With r2SCAN, we obtain for the Be11RhSe12 (101) surface [#5] (remark: perhaps lowered by a distortion) an E_surf of 0.33 J m-2.
With r2SCAN, we obtain for the Bi12RhTa2ReO28 (11-2) surface [#1] (remark: may be polar) an E_surf of 0.63 J m-2.
With r2SCAN, we obtain for the Zr6GeSi (001) surface [#38] an E_surf of 1.63 J m-2.
Calculations on the InN (331) surface [#216] with r2SCAN yield an E_surf of 1.83 J m-2.
Calculations on the (011) surface of Y8AgIn7O24 [P-1] with r2SCAN yield an E_surf of 1.19 J m-2.
With r²SCAN+rVV10, we obtain for the (31-1) surface of LiLa3SnTe3 [Cc] (remark: may be polar) an E_surf of 0.71 J m-2.
Calculations on the TaIrAu (210) surface [#62] with r2SCAN yield an E_surf of 2.22 J m-2.
With r2SCAN, we obtain for the Cs13NaMgGe16 (100) surface [#14] (remark: may be polar) an E_surf of 0.31 J m-2.
With r²SCAN+rVV10, we obtain for the CoTe3 (001) surface [#14] (no spin) an E_surf of 0.53 J m-2.
Calculations on the chalcopyrite GaAlAs2 (102) surface with r2SCAN yield an E_surf of 0.79 J m-2.
Calculations on the InGa3Se5 (011) surface [#24] with r²SCAN+rVV10 yield an E_surf of 0.36 J m-2.
Calculations on the PdBi3 (110) surface [#204] with r2SCAN yield an E_surf of 0.52 J m-2.
With r2SCAN, we obtain for the Nb5N6 (11-22) surface [#193] an E_surf of 2.15 J m-2.
With r2SCAN, we obtain for the NaNb3Mo2O14 (0001) surface [#155] an E_surf of 0.14 J m-2.
Calculations on the (100) surface of ScZr3C3Br2 [P2/c] with r2SCAN yield an E_surf of 0.03 J m-2.
Calculations on the ScSbO4 (101) surface [#13] with r²SCAN+rVV10 yield an E_surf of 2.19 J m-2.
With r2SCAN, we obtain for the Cs2KYH6 (10-2) surface [#4] an E_surf of 0.29 J m-2.
With r2SCAN, we obtain for the Ba4Cu5Ag (001) surface [#38] an E_surf of 0.24 J m-2.
With r2SCAN, we obtain for the In3AlAs4 (102) surface [#121] an E_surf of 0.64 J m-2.
With r2SCAN, we obtain for the orthorhombic PrAlO3 (001) surface an E_surf of 1.78 J m-2.
With r²SCAN+rVV10, we obtain for the (111) surface of BaCa3Te2Se2 [P4/nmm] an E_surf of 0.46 J m-2.
Calculations on the (010) surface of AlMo3Si2(NH)2(OH)N6 [Cm] with r²SCAN+D4 yield an E_surf of 3.48 J m-2.
With r²SCAN+rVV10, we obtain for the Al3BN4 (10-1) surface [#8] an E_surf of 2.24 J m-2.
With r2SCAN, we obtain for the SrBe2WN4 (10-10) surface [#159] an E_surf of 0.96 J m-2.